Cd<sub>2</sub>MgTeO<sub>6</sub> (P2<sub>1</sub>/c, No. 14) by HSE06 -> calculated smallest valence-to-conduction band separation at the same k-point 3.35 eV, calculated band-gap energy (incl. SOC) 3.35 eV, calculated minimum direct band gap with spin-orbit coupling 3.35 eV